Simulation summary

SnGeSi2O8 (C2) by PBE (remark: doubtful: it includes the strain energy of another functional's geometry) -> alloy formation enthalpy from the C2221 parent compounds SnSiO4 and GeSiO4 1.146 meV/atom